Pb2CaSbBr2Cl [P4/mmm] by GGA-PBEsol → enthalpy of formation -0.99 eV/atom